First-principles data

When CaBeSbH [P3m1] is calculated with HSEsol, the computed smallest direct gap is 2.466 eV and the hole mass (harmonic mean over directions) is 0.431 m_e.